Simulation summary

crystal; system; theory; remark; result
WC-type tantalum mononitride; W incorporated on the Ta sublattice; r²SCAN; "a doubtful electronic state; not checked against measurements"; isotropic principal value of the elastic dipole (positive if it expands the crystal) -3.6 eV
H interstitial in amorphous In-Ga-O (In:Ga = 3:1); N = 180 atoms, sample 4; HSE06; "a learned potential made the glass; not checked against measurements; the RPA puts such levels lower in energy"; transition level below conduction band (+1/-1, between each charge's most stable site, counting only the hydride at -1) -1.10 eV
amorphous In-Zn oxide (In:Zn = 1:3); "O atom (bonded to 2 In and 2 Zn; 3.44 Å from the defect) at an O vacancy (charge +2; the missing O was bonded to 1 In and 3 Zn; nearest metals Zn at 2.0 Å, Zn at 2.3 Å, In at 2.6 Å, Zn at 2.7 Å and Zn at 3.3 Å)"; r²SCAN; "not checked against measurements; a learned potential made the glass; without the cell's charged background, about 0.2 eV higher per unit of positive charge; with the core hole its sign may differ"; "initial-state O 1s binding-energy shift (relative to its element's mean in the defect-free film) 0.10 eV; initial-state O 1s binding-energy shift (relative to the same atom without the defect) 0.12 eV"
a-Si3N4 with 4.3 NH2/nm² and 4.3 NH/nm²; reaction N-H* + HfCp(OMe)3 → N-Hf(OMe)3* + CpH (HfCp(OMe)3 = (cyclopentadienyl)trimethoxohafnium), 1.16 nm² supercell, gas pressure 10 Pa; transition-state theory on rev-vdW-DF2//r2SCAN+rVV10; "this method missed its lab check on sticking probabilities; its edge-sharing tetrahedra may be unusually reactive; one patch of a glass that a learned potential made; the slab has a lower form; with estimated vibrations"; log10 of the rate constant of the reaction from the adsorbed state in s⁻¹ (250 °C) 3.3
the gas-phase ion-pair formation e⁻ + InCl2(NMe3) → InCl2⁻ + NMe3⁺ + e⁻; -; PBE0-D3(BJ)//ωB97X-D3(BJ); not checked against measurements; thermochemical threshold energy at 0 K 5.45 eV
methylated silica glass (SiCOH) with three Si atoms per methyl group (simulation cell Si30C10O55H30); one He atom, site of lowest insertion energy in one supercell, nearest atom of the unperturbed glass 2.74 Å from its center, tightest contact He–H 2.76 Å; rev-vdW-DF2 on r2SCAN+rVV10 geometries; "not checked against measurements; the glass is a bond-switching model"; solution energy (from the free gas, negative if bound) -0.05 eV
rutile (titania); W interstitial; DD-RSH-CAM; "a lower state may be missing; spin-orbit coupling matters here, and is left out; less sure for a partly filled d or f shell; this method missed its lab check"; "transition level above valence band (+1/0) 3.66 eV; transition level below conduction band (+1/0) 0.41 eV"
reaction Ru(C2H5)Cp(CO)2* + O* → Ru(CH3CH)Cp(CO)2* + OH* on Ru(10-15); -; harmonic transition-state theory on r2SCAN+rVV10//rev-vdW-DF2; the same calculation in rev-vdW-DF2 missed its lab check on barriers; "log10 of the forward rate constant in s⁻¹ (200 °C, per site at unit coverages) -15.2; log10 of the forward rate constant in s⁻¹ (300 °C, per site at unit coverages) -10.2; log10 of the forward rate constant in s⁻¹ (400 °C, per site at unit coverages) -6.6; log10 of the backward rate constant in s⁻¹ (300 °C, per site at unit coverages) -14.2"